Calculated properties

r²SCAN gives hexagonal Sc2KRbS4 [P-6m2] a m_e* in the ab plane of 0.69 mₑ and an electron mass parallel to the c-axis of 1.0 mₑ.
r²SCAN+rVV10 predicts that YZnInTe3 [Cmcm] has an electron m* (∥ a) of 0.40 mₑ, a conduction-band effective mass along b of 0.41 mₑ and an electron mass parallel to the c-axis of 0.78 mₑ.